Computed values

Rb2CdSnO4 [I-4] by r2SCAN meta-GGA → highest piezoelectric coupling k² for thickness-longitudinal vibration 8.4 %, e_33,max 0.75 C/m², largest thin-film transverse piezoelectric coefficient e31,f 1.86 C/m², highest longitudinal piezoelectric g constant 478.2 mV m/N, maximum energy harvesting figure of merit e31,f²/ε 26.7 GPa, d_h 0.0 pC/N
Ca3FeRhO6 [R-3c, no. 167] by a symmetry test for piezoelectricity → highest piezoelectric coupling k² for thickness-longitudinal vibration 0.0 %, piezoelectric charge coefficient d_33 along the direction of its maximum 0.0 pC/N, magnitude of the longitudinal piezoelectric coefficient d_33 along c 0.0 pC/N, e_33,max 0.00 C/m², largest thin-film transverse piezoelectric coefficient e31,f 0.00 C/m², highest longitudinal piezoelectric g constant 0.0 mV m/N